Simulation summary

As1 La5 Ni2 (I4/mcm, No. 140); r²SCAN; magnitude of CQ(As): 25.4 MHz; maximum arsenic nuclear quadrupole resonance (NQR) frequency: 12.7 MHz
In1 Sc2 Te4 (Cmcm, No. 63); r2SCAN+rVV10; magnitude of CQ(In): 238 MHz; maximum indium nuclear quadrupole resonance (NQR) frequency: 39.5 MHz
Cl4 Cs2 Sr1 (Pbam, No. 55); r2SCAN+rVV10; magnitude of CQ(Sr): 35.5 MHz; maximum strontium nuclear quadrupole resonance (NQR) frequency: 5.68 MHz
Cu1 Gd1 Sn1 (P63mc, No. 186); r²SCAN; magnitude of CQ(Cu): 4.28 MHz; maximum copper nuclear quadrupole resonance (NQR) frequency: 2.14 MHz; principal component of the electric field gradient at the tin site: 7.79 ×10²¹ V/m²; EFG asymmetry parameter η at the Sn site: 0.02
F3 O4 S1 Sb1 (P212121, No. 19); r2SCAN+rVV10; magnitude of CQ(S): 7.28 MHz; maximum sulfur nuclear quadrupole resonance (NQR) frequency: 3.70 MHz
BaMnGe (P4/nmm); r²SCAN; magnitude of CQ(Mn): 10.8 MHz; maximum manganese nuclear quadrupole resonance (NQR) frequency: 3.24 MHz; principal component of the electric field gradient at the germanium site: 3.04 ×10²¹ V/m²; EFG asymmetry parameter η at the Ge site: 0.00; magnitude of CQ(Ge): 14.4 MHz; maximum germanium nuclear quadrupole resonance (NQR) frequency: 2.40 MHz
Au2 In1 La1 (P63/mmc, No. 194); r²SCAN; magnitude of CQ(In): 217 MHz; maximum indium nuclear quadrupole resonance (NQR) frequency: 36.2 MHz
Li2TcF6 (P-31m); r²SCAN; magnitude of CQ(Tc): 2.06 MHz; maximum technetium nuclear quadrupole resonance (NQR) frequency: 0.344 MHz; principal component of the electric field gradient at the fluorine site: 11.7 ×10²¹ V/m²; EFG asymmetry parameter η at the F site: 0.22
Cu1 La1 P2 Pd1 (I-4m2, No. 119); r²SCAN; magnitude of CQ(Cu): 1.69 MHz; maximum copper nuclear quadrupole resonance (NQR) frequency: 0.844 MHz; principal component of the electric field gradient at the phosphorus site: 9.16 ×10²¹ V/m²; EFG asymmetry parameter η at the P site: 0.05
In1 La3 Mg2 Pt3 (Amm2, No. 38); r²SCAN; magnitude of CQ(In): 30.6 MHz; maximum indium nuclear quadrupole resonance (NQR) frequency: 5.09 MHz
Al9 Co2 La1 (P6/mmm, No. 191); r²SCAN; magnitude of CQ(Co): 30.6 MHz; maximum cobalt nuclear quadrupole resonance (NQR) frequency: 6.57 MHz
C12H21F2NO3S (P21, No. 4); r2SCAN+rVV10; magnitude of CQ(S): 34.0 MHz; maximum sulfur nuclear quadrupole resonance (NQR) frequency: 17.6 MHz
Mg2 Sc1 Zr1 (P4mm, No. 99); r²SCAN; magnitude of CQ(Zr): 17.2 MHz; maximum zirconium nuclear quadrupole resonance (NQR) frequency: 5.15 MHz
ThCo (Cmcm); r²SCAN; magnitude of CQ(Co): 44.3 MHz; maximum cobalt nuclear quadrupole resonance (NQR) frequency: 9.16 MHz
Cs2MgPo2 (Ibam); r2SCAN+rVV10; magnitude of CQ(Mg): 1.67 MHz; maximum magnesium nuclear quadrupole resonance (NQR) frequency: 0.479 MHz; principal component of the electric field gradient at the polonium site: -22.9 ×10²¹ V/m²; EFG asymmetry parameter η at the Po site: 0.17
C13H13ClCuN2O3 (P-1, No. 2); r2SCAN+rVV10; magnitude of CQ(Cl): 20.1 MHz; maximum chlorine nuclear quadrupole resonance (NQR) frequency: 10.6 MHz